At the DFT (r2SCAN) level, Li<sub>6</sub>PO<sub>5</sub>I (F-43m) shows an electron band mass of 0.52 mₑ.
At the DFT (r2SCAN) level, K<sub>2</sub>AgAuTe<sub>2</sub> (C2/m) shows an electron band mass of 0.37 mₑ.
According to r²SCAN+D3(BJ), C<sub>23</sub>H<sub>12</sub>F<sub>3</sub>NO<sub>6</sub>S<sub>4</sub> (P-1) (at p = 2 GPa) has an electron band mass of 4.37 mₑ.
At the DFT (LDA) level, Rb<sub>2</sub>CaMgBi<sub>2</sub> (P-4m2) shows an electron band mass of 0.10 mₑ.
At the rVV10 level, C<sub>2</sub>H<sub>7</sub>N<sub>3</sub>S<sub>2</sub> (P-1) shows an electron band mass of 1.65 mₑ.
According to rMS-RPBEl, CdI2-type silicon disulfide has an electron band mass of 0.39 mₑ.
At the DFT (r2SCAN) level, 1T-hafnium disulfide (under uniaxial strain of -1% in the [0001] direction) shows an electron band mass of 0.60 mₑ.
At the hybrid DFT (HSE06) level, KLiCdS2 (C2/m) shows an electron band mass of 0.29 mₑ.
At the DFT (r2SCAN) level, SnSeO (P3<sub>1</sub>) (+1% biaxial strain parallel to (0001), zero out-of-plane strain) shows an electron band mass of 0.29 mₑ.
At the DFT-PBEsol level, BeHg3S4 (P-43m) (at 2 GPa) shows an electron band mass of 0.09 mₑ.
According to r²SCAN+D3(BJ), C28H32CdO9 (C2) (at 3 GPa) has an electron band mass of 2.59 mₑ.
At the vdW-DF2 level, C10H10Br2CdN6O2 (P-1) (on the lattice of C10H10Cl2CdN6O2) (remark: doubtful) shows an electron band mass of 3.69 mₑ.
According to r²SCAN+D3(BJ), C<sub>7</sub>H<sub>4</sub>F<sub>2</sub>Se (P2<sub>1</sub>/m) (remark: doubtful) has an electron band mass of 1.62 mₑ.
According to SG4, Pb2Mg2SSe3 (P4mm) (-1.5% biaxial strain in the (110) plane) has an electron band mass of 0.22 mₑ.
At the mTASK level, C<sub>5</sub>H<sub>4</sub>N<sub>2</sub>O<sub>3</sub>Te<sub>2</sub> (P-1) shows an electron band mass of 3.15 mₑ.
According to DFT (r2SCAN), Al<sub>4</sub>SiO<sub>8</sub> (C2/m) (-3.6% biaxial strain parallel to (001), zero out-of-plane strain) has an electron band mass of 0.44 mₑ.
According to rSCAN, Cs2NaScCl6 double perovskite (Fm-3m) (-2% biaxial strain in the (001) plane) (remark: doubtful: the result may have an error that comes from the set-up or the analysis) has an electron band mass of 2.67 mₑ.
According to rVV10, CAuClSe (Cmcm) ((010) biaxial strain, ε = -0.5%) (remark: doubtful) has an electron band mass of 0.91 mₑ.
According to r²SCAN+rVV10, Si<sub>2</sub>H<sub>2</sub>Cl<sub>4</sub> (P2<sub>1</sub>/c) (remark: doubtful) has an electron band mass of 1.84 mₑ.
At the r²SCAN+D3(BJ) level, C<sub>5</sub>H<sub>5</sub>NO<sub>3</sub>S (P2<sub>1</sub>/c) shows an electron band mass of 2.18 mₑ.
At the DFT (r2SCAN) level, inverse perovskite Sr<sub>3</sub>GeO (Pnma) ((001) biaxial strain, ε = +0.75%) shows an electron band mass of 0.20 mₑ.
According to DFT (LDA), RbKCuP (P2<sub>1</sub>/m) has an electron band mass of 0.40 mₑ.
According to r²SCAN+D3(BJ), C<sub>12</sub>H<sub>14</sub>N<sub>4</sub>O<sub>2</sub> (P2<sub>1</sub>/c) (at p = 1.5 GPa) has an electron band mass of 2.28 mₑ.
At the WC level, CdSiF<sub>6</sub> (R-3) shows an electron band mass of 0.56 mₑ.